First-principles data

Within DFT (LDA), triclinic C6H6In2F2O4 in P-1 (under 1 GPa) is found to have an average electron effective mass of 0.91 m₀.
Rh2O3(II)-type In2O3 (sheared by +3.6% between the [001] and [010] axes) was studied in TPSS, where its average electron effective mass equals 0.14 m₀. Experimentally, unstrained In2O3 (Ia-3) has an electron mass of 0.3 m_e (crystalline).
rhombohedral Cs3Rb2AuSbP in R3m was studied in DFT-PBEsol, where its average electron effective mass equals 0.22 m₀.
orthorhombic SeO3 in Ama2 was studied in r²SCAN+D3(BJ), where its average electron effective mass equals 0.60 m₀.
Within rVV10, C6H12O2 in P-1 (remark: doubtful) is found to have an average electron effective mass of 4.61 m₀.
LuAgMo2O8 in P-3m1 (at 20 GPa) was studied in DFT-HSE06, where its average electron effective mass equals 1.35 m₀.
Within HSEsol, orthorhombic CTe2 in Pbcn (biaxially strained by -0.8% in the (001) plane) (remark: doubtful) is found to have an average electron effective mass of 0.70 m₀.
chlorothiazide (C7H6ClN3O4S2) in P1 (biaxially strained by +1% in the (001) plane) was studied in rVV10 (remark: doubtful: the cell isn't fully relaxed), where its average electron effective mass equals 4.36 m₀.